First-principles data

1. GaCoSb₂ [Cmcm]: r2SCAN+rVV10 (remark: the magnetic order is undecided) maximum magnetic moment on an individual atom 1.01 Bohr magnetons, magnetization 0.12 T, absolute DOS spin polarization at EF 25 %, min(E_non-FM) − EFM 2 meV per magnetic atom
2. VSb2Se7 [P-1]: HSE06+D3 maximum magnetic moment on an individual atom 1.29 Bohr magnetons, magnetization 0.00 T
3. FeSr₂LiN₂ [P4₂/mmc]: DFT-r2SCAN maximum magnetic moment on an individual atom 2.52 Bohr magnetons, magnetization 0.32 T, absolute DOS spin polarization at EF 21 %, min(E_non-FM) − EFM 4 meV per magnetic atom
4. Mn7C [Cmcm]: DFT-r2SCAN maximum magnetic moment on an individual atom 3.52 Bohr magnetons, magnetization 0.00 T, absolute DOS spin polarization at EF 0.00 %, min(E_non-FM) − EFM -206 meV per magnetic atom
5. VNb₂O₄ [P1]: r2SCAN+U (remark: the magnetic order is undecided) maximum magnetic moment on an individual atom 2.10 Bohr magnetons, magnetization 0.04 T, min(E_non-FM) − EFM -41 meV per magnetic atom
6. W₂NiO₆ [P4₂/mnm]: r2SCAN+U maximum magnetic moment on an individual atom 1.67 Bohr magnetons, magnetization 0.00 T, min(E_non-FM) − EFM -41 meV per magnetic atom
7. Fe₉F₃₁ [Amm2]: r2SCAN+U maximum magnetic moment on an individual atom 4.09 Bohr magnetons, magnetization 0.00 T
8. MoFeBiSbO₇ [Cc]: r2SCAN+rVV10 maximum magnetic moment on an individual atom 3.80 Bohr magnetons, magnetization 0.00 T, min(E_non-FM) − EFM -53 meV per magnetic atom
9. chromium(III) phosphide [Pnma]: DFT-r2SCAN maximum magnetic moment on an individual atom 2.32 Bohr magnetons, magnetization 0.00 T, absolute DOS spin polarization at EF 0.00 %, min(E_non-FM) − EFM -70 meV per magnetic atom
10. Ti6Mn9BeGa2 [C2]: DFT-r2SCAN (remark: the magnetic order is undecided) maximum magnetic moment on an individual atom 3.12 Bohr magnetons, magnetization 0.36 T, absolute DOS spin polarization at EF 2 %
11. Hf₂FeCuO₆ [P-31m]: r2SCAN+U (remark: the magnetic order is undecided) maximum magnetic moment on an individual atom 3.90 Bohr magnetons, magnetization 0.45 T, min(E_non-FM) − EFM 1 meV per magnetic atom
12. molybdenum oxide dibromide [C2/c]: r2SCAN+U+rVV10 maximum magnetic moment on an individual atom 1.52 Bohr magnetons, magnetization 0.22 T, min(E_non-FM) − EFM 2 meV per magnetic atom